crystal  symmetry  system  method  remark  result  observed
TiNiSi  P4/nmm  V substituting for Ti, 25% V  TPSS  -  N(E) within ~0.4 eV of E<sub>F</sub> 0.711 states/eV per atom  -
(11-20) ScAlCTe surface  R3m, no. 160  15.2 Å thin film  DFT-PBEsol  -  E<sub>vac</sub> − E<sub>VBM</sub> 4.6 eV  -
(11-20) BAlSb<sub>2</sub> surface  R3m, no. 160  8.1 Å thin film  DFT (LDA)  -  E<sub>vac</sub> − E<sub>CBM</sub> 4.5 eV  -
NbSe<sub>2</sub>  P6<sub>3</sub>/mmc, no. 194  2D slab, 1-layer  r2SCAN+rVV10  -  cleavage energy E<sub>cl</sub> 0.4 J/m^2  -
Ca4SiGe  P4/mmm  (101) surface, 8.2 Å film  PBE0@PBE  -  E<sub>vac</sub> − E<sub>CBM</sub> 1.5 eV  -
(110) ordered Zr<sub>0.5</sub>Ti<sub>0.5</sub>N surface  P4/mmm, no. 123  8.9 Å thin film  DFT-PBE  -  N(E) within ~0.2 eV of E<sub>F</sub> 0.450 states/eV per atom  -
ordered In<sub>0.4</sub>Ga<sub>0.2</sub>Al<sub>0.4</sub>As  R3m, no. 160  -  DFT-PBEsol  -  C<sub>33</sub> 124.1 GPa; C<sub>44</sub> 29.37 GPa  -
Cd4ZnTe5  Imm2  (100) surface, 4.6 Å film  HSE06@PBE  -  calculated band gap 2.7 eV  Cd0.8Zn0.2Te (alloy, F-43m): optical gap 1.57 eV (300 K, transmission cut-on energy, optical transmission)
(11-20) ordered In<sub>0.5</sub>Ga<sub>0.5</sub>Sb surface  P3m1, no. 156  8.9 Å thin film  SevenNet-0 (machine-learned potential)  -  surface energy γ 0.3 J/m^2  -
(100) LaPd<sub>2</sub>Ge<sub>2</sub> surface  I4/mmm, no. 139  6.5 Å thin film  DFT-PBE  doubtful: it includes the strain energy of another functional's geometry  surface energy γ 1.3 J/m^2  -
zinc-blende CdSe  F-43m  Mn substituting for Cd, 25% Mn  PW91  -  total spin magnetic moment of the cell 5 μB; highest spin moment of any atom 4.680 μB  -
InGaO3  R3c  (11-20) surface, 10.5 Å film  DFT-PBEsol  -  surface energy γ 1.3 J/m^2  -
MgZnSiO4  I212121  Al substituting for Zn, 1 in 4  DFT-PBEsol  doubtful  total spin magnetic moment of the cell 0.281 μB; highest spin moment of any atom 0.037 μB  -
zinc-blende AlAs  F-43m  Se substituting for As, 1 in 16  PBE+D3  -  calculated largest energy gap near the Fermi level 1.361 eV; calculated energy separation between the highest filled and lowest empty states 0.000 eV  undoped AlAs (zincblende, F-43m): band gap 2.15 eV (300 K, indirect)
(001) Ruddlesden-Popper Ba<sub>2</sub>PbO<sub>4</sub> surface  I4/mmm, no. 139  13.3 Å thin film  optB88-vdW  -  E<sub>vac</sub> − E<sub>CBM</sub> 2.2 eV  -
(001) fcc Ag surface  -  10.1 Å thin film  DFT-PBEsol  -  surface energy γ 1.1 J/m^2  Ag (Fm-3m): mean surface energy 1.14 J/m²
(0001) Sr<sub>3</sub>CrN<sub>3</sub> surface  P6<sub>3</sub>/m, no. 176  10.5 Å thin film  DFT-PBEsol  doubtful  E<sub>vac</sub> − E<sub>VBM</sub> 2.4 eV  -
(001) LiH surface  Fm-3m, no. 225  4.0 Å thin film  SevenNet-0 (machine-learned potential)  -  surface energy γ 0.2 J/m^2  -
GeBi<sub>2</sub>SeTe<sub>3</sub>  R3m, no. 160  2D slab, number of layers: 2  rev-vdW-DF2  doubtful  work function 4.5 eV  -
Ti3Hf2C2N3  Cm  Si substituting for C (next to 3 Hf and 3 Ti), 25% Si  DFT-PBE  -  N(E) within ~0.4 eV of E<sub>F</sub> 0.335 states/eV per atom  -
ordered Zr<sub>0.5</sub>Ti<sub>0.5</sub>Si  Pmn2<sub>1</sub>, no. 31  Ge on the Si site (next to 2 Si, 3 Ti and 4 Zr), substitution level 1/16  r2SCAN+rVV10  -  N(E) within ~0.4 eV of E<sub>F</sub> 0.338 states/eV per atom  -
Na2Au  I4/mcm  -  DFT-PBEsol  -  N(E) within ~0.2 eV of E<sub>F</sub> 0.289 states/eV per atom  -
(100) TiNiGe surface  Pnma, no. 62  12.2 Å thin film  DFT (LDA)  -  surface energy γ 2.7 J/m^2  -
WMoB  P3m1  neutral B vacancy, 27-atom cell, from the pure elements  DFT-r2SCAN  -  ΔE<sub>f</sub> 2.3 eV  -